First-principles data

[DFT (PBEsol)] K₂ClBr in R3̄m, -3% biaxial strain parallel to (0001): calculated Eg^dir = 4.502 eV